Simulation summary

| Crystal | Symmetry | Theory | Mass density [g/cm3] | Signed distance to the hull of all other phases (positive above) [meV per atom] | E_coh [eV atom⁻¹] | Density of states at the Fermi level [per eV per atom] |
|---|---|---|---|---|---|---|
| Au2Ca3PdSn3 | P-62m | r2SCAN+rVV10 | 7.91 | 18 | 4.04 | 0.61 |